{"formula": "Ca₂In₂La₄OS", "sg": "I4/mmm", "xc": "HISS", "remark": "doubtful: the cell and its end members may not have kept one structure", "energy of mixing from CaLa2InO and CaLa2InS in the P4/mmm structure [meV/atom]": -3.305}